Formula & Space group & Case & Theory & Remark & Photon energy at α = 1 × 10⁴ cm⁻¹ [eV] \\
\hline
Sn2O3 & R-3 & - & r²SCAN with independent particles and HSE06's gap, where absorption reaches 1 per μm & - & 3.56 \\
As$_2$SeTe$_2$ & R$\bar{3}$m & - & an independent-particle absorption spectrum (r²SCAN+rVV10, shifted to G0W0's gap) & by direct transitions alone, 0.23 eV above the indirect gap & 0.94 \\
HP-Bi2O3 & P31c & - & r²SCAN with independent particles and HSE06's gap, where absorption reaches 1 per μm & - & 2.90 \\
HgMg$_3$Te$_4$ & I$\bar{4}$2m & - & r²SCAN with independent particles and G0W0's gap, where absorption reaches 1 per μm & - & 2.83 \\
GePN3 & P21 & - & r²SCAN with independent particles and HSE06's gap, where absorption reaches 1 per μm & by direct transitions alone, 0.06 eV above the indirect gap & 5.54 \\
orthorhombic MgSiN2 & Pna21 & - & r²SCAN with independent particles and HSE06's gap, where absorption reaches 1 per μm & by direct transitions alone, 0.61 eV above the indirect gap & 6.16 \\
SrZn7O8 & P3m1 & gap: HSE06, wavelength: 532, thickness: 500 & r²SCAN with independent particles and HSE06's gap, where absorption reaches 1 per μm & - & 2.69 \\
indium oxyhydroxide & Pmn2$_1$ & - & r²SCAN with independent particles and HSE06's gap, where absorption reaches 1 per μm & - & 3.85 \\
Sr2YNbO6 & P21/c & gap: HSE06, wavelength: 589, thickness: 500 & r²SCAN with independent particles and HSE06's gap, where absorption reaches 1 per μm & by direct transitions alone, 0.20 eV above the indirect gap & 5.12 \\
orthorhombic perovskite BTO & - & - & r²SCAN with independent particles and HSE06's gap, where absorption reaches 1 per μm & by direct transitions alone, 0.48 eV above the indirect gap & 4.23 \\
Pb(C$_3$H$_2$O$_2$N$_3$)Br·H$_2$O & Pna2$_1$ & - & r²SCAN with independent particles and HSE06's gap, where absorption reaches 1 per μm & - & 4.54 \\
CaO$_3$ & Aea2 & - & r²SCAN with independent particles and HSE06's gap, where absorption reaches 1 per μm & 0.46 eV above the gap & 5.25 \\